Computed values

crystal, symmetry, functional, bulk modulus B [GPa]
YZr₅In₆ intermetallic, No. 71, PBEsol, 95
rubidium potassium phosphide RbK₂P, No. 225, PBEsol, 17